Computed values

HSE06 run on rhombohedral AlF3, As on the F site finished: distance from the As atom to its nearest neighbour, Al (charge -2) = 2.28 Å, displacement of the As atom from the lattice site (charge -2) = 1.06 Å